First-principles data

Within r²SCAN, Zr6RuSi2 [#87] is found to have a density of 6.62 g/cm³, an energy above competing phases of 77 meV/atom, a cohesive energy of 6.16 eV/atom and a states at Fermi level of 0.78 per eV per atom. Within r²SCAN, InHf3N4 [#221] is found to have a volume of 12.0 Å³ per atom. Within r2SCAN+rVV10, pyrochlore PbRuO3 is found to have a volume of 13.4 Å³ per atom. CuGe4P3 [#38] was studied in r²SCAN, where its net magnetic moment equals 0.00 μB per atom. Within r2SCAN+rVV10, KLaS2 (potassium lanthanum sulfide) [#166] is found to have a calculated least direct gap of 3.19 eV. Within r²SCAN, LiCrAs [P4/nmm] is found to have a largest atomic moment of 3.22 μB, a magnetisation of 0.00 T, a size of the spin polarisation at Fermi level of 0.0 % and a lead of parallel spins over the best other order of -33 meV per magnetic atom. Within G₀W₀@r2SCAN, before the exciton, Sc4(SO3)(SO4)5 [#1] is found to have a calculated band gap by G0W0, before the exciton of 7.47 eV. Within GGA-PBE, V2FeB4 [#71] (spin polarisation off) is found to have a density of 5.72 g/cm³, a cohesive energy of 6.31 eV/atom and a states at Fermi level of 0.60 per eV per atom. CeMg2Ni8B [#166] was studied in r²SCAN, where its formation energy equals -0.27 eV per atom. Within HSE, CoSbS3 [Pnma] is found to have a calculated least direct gap of 1.58 eV. Within r2SCAN+rVV10, Y(OH)3·H2O [#7] is found to have a net magnetic moment of 0.00 μB per atom. CsYCd3Te5 [#160] was studied in r²SCAN, where its formation energy equals -1.00 eV per atom. Within a learned potential, on a structure that the potential relaxed and DFT didn't, Cs3W2O3F9 [#6] is found to have a volume by a learned potential, on a structure that it relaxed and DFT didn't of 19.69 Å³ per atom, a formation energy by a learned potential, on a structure that it relaxed and DFT didn't of -2.811 eV per atom and an energy above rivals by a learned potential, on a structure that it relaxed and DFT didn't of -21 meV per atom. Within r²SCAN, Cs2MgPdBr6 [#225] is found to have a magnetisation of 0.00 T. Within r²SCAN, NaLiTiO3 [#12] is found to have a volume of 9.9 Å³ per atom. Experimentally, FeVO4 (P-1) has a formation enthalpy of -277.72 kcal/mol, or -2.0072 eV/atom (298 K). Within r2SCAN+U+rVV10, FeVO4 (iron vanadate) [#63] is found to have a formation energy of -2.05 eV per atom. Within r2SCAN+rVV10, Bi2ZnTiO6 (bismuth zinc titanate) [#1] is found to have a formation energy of -2.02 eV per atom. LiBF4 (lithium tetrafluoroborate) [#1] was studied in PBE0, where its calculated band gap equals 11.09 eV. alpha-SnSe [Pnma] was studied in optB86b-vdW, where its exfoliation energy equals 35.1 meV/Å². SrMnRuP2 [#123] was studied in r²SCAN, where its volume equals 19.2 Å³ per atom. KCrAs [#129] was studied in r2SCAN+rVV10, where its largest atomic moment equals 3.33 μB, its magnetisation equals 0.00 T, its size of the spin polarisation at Fermi level equals 0.0 % and its lead of parallel spins over the best other order equals -18 meV per magnetic atom. Within GGA-PBE, CsYO2 [#166] is found to have a volume of 18.8 Å³ per atom. Pb3TeI4 [#164] was studied in r2SCAN+rVV10, where its formation energy equals -0.67 eV per atom. Sr3Fe4O8Cl2 [#12] was studied in r²SCAN, where its density equals 4.29 g/cm³, its energy above competing phases equals 54 meV/atom and its cohesive energy equals 5.14 eV/atom. (C2H8N)2(Br2)Br2 [#2] was studied in r2SCAN+D4, where its density equals 2.21 g/cm³ and its energy above competing phases equals 94 meV/atom. a ScRu2Sb(111) slab [#225] was studied in r2SCAN+rVV10, where its surface energy equals 2.60 J/m². Within GGA-PBEsol, Tb3HO4 [#187] is found to have a volume of 13.3 Å³ per atom. NaC4N3 (sodium tricyanomethanide) [#2] was studied in r²SCAN (remark: without LO-TO splitting), where its highest zone-center phonon frequency equals 2303 cm⁻¹. WSb2O6 [#42] (gap: HSE06, wavelength: 589, thickness: 500) was studied in r2SCAN+D4 with independent particles and HSE06's gap, where absorption reaches 1 per μm (remark: by direct transitions alone, 0.95 eV above the indirect gap), where its photon energy at which absorption reaches 1 per μm equals 4.16 eV. Within HSE, KPt2AlO6 [P-31m] is found to have a bulk modulus in HSE06 of 66 GPa, a shear modulus in HSE06 of 33 GPa and a Young's modulus in HSE06 of 84 GPa. Within r²SCAN, NaInTe2 [#122] is found to have a net magnetic moment of 0.00 μB per atom. KAl(SO4)2 (potassium aluminum sulfate) [#164] was studied in HSE, where its calculated least direct gap equals 7.85 eV.